Hg<sub>3</sub>STe<sub>2</sub> (I-4m2), (100) face, 6.7 Å film / PET-OMat-S (machine-learned potential) / γ<sub>surf</sub> 0.12 J/m2
MgNi4P2 (R-3m), (10-11) surface, 9.7 Å film / r2SCAN / γ<sub>surf</sub> 1.56 J/m2
BaCuSb (P6<sub>3</sub>/mmc), (11-20) face, 6.8 Å film / PET-OMat-S (machine-learned potential) / γ<sub>surf</sub> 0.61 J/m2
In2Te (P-3m1), (0001) surface, 5.5 Å film / SevenNet-l3i5 (machine-learned potential) / γ<sub>surf</sub> 0.14 J/m2